Q: What does SevenNet-0 (machine-learned potential) give for S5SnTeV2 (P3m1, No. 156) (remark: doubtful: it includes the strain energy of another functional's geometry)?
A: The formation energy is -0.49 eV per atom.